DFT results

| Compound | Space group | Method | Result |
|---|---|---|---|
| Ca<sub>2</sub>O<sub>4</sub>Pt | Pbca | r2SCAN shifted to the HSE06 gap | refractive index at 589 nm (along a) 2.55; refractive index at 589 nm (along b) 2.64; refractive index at 589 nm (along c) 2.28 |
| F<sub>6</sub>FeFrMg | Imma | HSE06 | calculated band gap 5.2 eV |
| H<sub>4</sub>Ni<sub>3</sub>O<sub>5</sub> | P-3m1 | r2SCAN+U+rVV10 | calculated least direct gap 3.49 eV |
| BaF<sub>5</sub>OV | Pbcm | r²SCAN | shear modulus 9.8 GPa; Young's modulus 26.7 GPa; Poisson ratio 0.37; density 4.15 g/cm³; hydrostatic bulk modulus 32.1 GPa; universal anisotropy index 4.5 |
| CrPd<sub>8</sub>Pt<sub>2</sub> | C2/m | r²SCAN | magnetic moment 0.1 μB per atom |
| LaNiRuP2 | I-4m2 | r²SCAN | plasma frequency 3.08 eV; rms Fermi velocity 2.94 ×10⁵ m/s; resistivity times mean free path 18.1 ×10⁻¹⁶ Ω m²; lowest plasma frequency 2.68 eV; highest plasma frequency 3.26 eV; resistivity times mean free path along best axis 17.2 ×10⁻¹⁶ Ω m² |
| ScIrCl6 | C2 | r2SCAN+rVV10 | field gradient Vzz (Sc) 0.42 ×10²¹ V/m²; field gradient's asymmetry (Sc) 0.39; quadrupole coupling size (Sc) 2.23 MHz; highest NQR line (Sc) 0.470 MHz |
| HfPtIn | P-62c | r²SCAN | formation energy -0.9 eV per atom |
| CdPSSe<sub>2</sub> | C2/m | r2SCAN+rVV10 | energy above hull 1 meV/atom; cohesive energy 3.13 eV/atom; density 4.61 g/cm³ |
| MnRb<sub>6</sub>S<sub>4</sub> | P6<sub>3</sub>mc | HSE06 | calculated band gap 2.5 eV |
| MgTiAu2 | Pmmm | r²SCAN | magnetic moment 0.2 μB per atom |
| Ba<sub>3</sub>In<sub>4</sub>Sr<sub>4</sub> | Immm | r²SCAN | log moment slope with log volume 1.34; hydrostatic bulk modulus 19.9 GPa |
| AgUSe3 | R-3 | r2SCAN+rVV10 | mean Bader basin volume (Ag) 19.8 Å³; mean Bader basin volume (U) 19.7 Å³; mean Bader basin volume (Se) 30.9 Å³ |
| CoZn<sub>4</sub> | I4/m | r2SCAN+SOC | orbital moments (spins along c, Co) 0.063 μB; orbital moments (spins along a, Co) 0.054 μB |
| LaPt2Ga | Pnma | r²SCAN | states at the Fermi level 0.38 per eV per atom |
| MnRuTa<sub>2</sub> | P4/mmm | r²SCAN | mean interband ε2 from 800 to 2500 nm 24 |
| GeRu<sub>2</sub>Y<sub>2</sub> | C2/c | r²SCAN | nearest neighbours (Ru–Ru) 2.48 Å; nearest neighbours (Ru–Ge) 2.55 Å; nearest neighbours (Y–Ru) 2.91 Å |
| Hf5MnSb2 | I4/mcm | r²SCAN | mean Bader basin volume (Hf) 17.4 Å³; mean Bader basin volume (Mn) 19.6 Å³; mean Bader basin volume (Sb) 29.5 Å³ |
| MgZr2TiN | P4/mmm | r²SCAN | largest spin moment within a sphere 0.31 μB |
| KNaS<sub>3</sub>Sn | Cmcm | r2SCAN+rVV10 | energy above hull 69 meV/atom; cohesive energy 3.47 eV/atom; density 2.87 g/cm³; formation energy with spin-orbit coupling -1.007 eV/atom |
| BaCaFe<sub>4</sub>O<sub>8</sub> | P-31m | r2SCAN+U shifted to the HSE06 gap | refractive index at 589 nm (across c) 2.04; refractive index at 589 nm (along c) 2.07 |
| CsAu(IO3)4 | C2 | r²SCAN | nearest neighbours (I–O) 1.79 Å; nearest neighbours (Au–O) 1.98 Å; nearest neighbours (Cs–O) 3.00 Å |
| AlAu<sub>2</sub>Pd | P4/mmm | r²SCAN | colour CIELAB (L*) 76; colour CIELAB (a*) 0.00; colour CIELAB (b*) 0.00; colour CIELAB (C*) 0.00 |
| InRh<sub>2</sub>U<sub>2</sub> | P4/mbm | r²SCAN | states at the Fermi level per eV per atom of its element (U 6d) 0.41; states at the Fermi level per eV per atom of its element (U 5f) 1.40; states at the Fermi level per eV per atom of its element (Rh 4d) 0.25; states at the Fermi level per eV per atom of its element (In 5s) 0.037; states at the Fermi level per eV per atom of its element (In 5p) 0.23 |